DFT results

Q: What does DFT-PBEsol give for LaNiAl [P-62m] (remark: doubtful: it includes the strain energy of another functional's geometry)?
A: The ΔEf is -0.48 eV atom⁻¹.

Task: estimate the DFT-PBE result for TiP [P6₃/mmc].
Answer: ΔEf -1.21 eV atom⁻¹
In the lab, it shows a formation enthalpy of -283 kJ/mol (hexagonal, 298 K).

Task: estimate the DFT-PBEsol result for Ru₂Cu₃ [R3̄m].
Answer: ΔEf 0.14 eV atom⁻¹

Q: What does DFT-PBE give for YMn₆Sn₄Ge₂ [P6/mmm]?
A: The ΔEf is -0.23 eV atom⁻¹.

Task: estimate the rVV10 result for AuF2 [Pbca].
Answer: ΔEf -0.94 eV atom⁻¹

Q: What does SCAN give for Cs₂FCl [R3̄m] (remark: doubtful: it includes the strain energy of another functional's geometry)?
A: The ΔEf is -2.53 eV atom⁻¹.

Q: What does PET-OMat-S (machine-learned potential) give for Fe₂Co₇Pd [P3m1]?
A: The ΔEf is 0.07 eV atom⁻¹.

Q: What does PBE+U give for Co₂Sn₃O₈ [R3̄m]?
A: The ΔEf is -1.44 eV atom⁻¹.

Q: What does DFT-r2SCAN give for AuCuSn₂ [Imm2] (remark: doubtful: it includes the strain energy of another functional's geometry)?
A: The ΔEf is -0.05 eV atom⁻¹.

Task: estimate the DFT-r2SCAN result for CaRhO3 [Cmcm].
Answer: ΔEf -1.96 eV atom⁻¹

Q: What does DFT-PBE give for BaZrGa2Pb2 [Amm2]?
A: The ΔEf is -0.24 eV atom⁻¹.

Task: estimate the WC result for NbW₃S₈ [Imm2] (remark: doubtful: it includes the strain energy of another functional's geometry).
Answer: ΔEf -1.11 eV atom⁻¹

Task: estimate the DFT-PBE result for Nb₈Al₂C₃N₃ [P3̄m1].
Answer: ΔEf -0.76 eV atom⁻¹

Q: What does r²SCAN+rVV10 give for BAlAsSb [Pmm2]?
A: The ΔEf is 0.10 eV atom⁻¹.

Task: estimate the DFT-PBEsol result for Ge₃ZrO₈ [Cmmm].
Answer: ΔEf -1.70 eV atom⁻¹

Q: What does DFT-r2SCAN give for Al2B4N5P [Cm] (remark: doubtful: it includes the strain energy of another functional's geometry)?
A: The ΔEf is -0.84 eV atom⁻¹.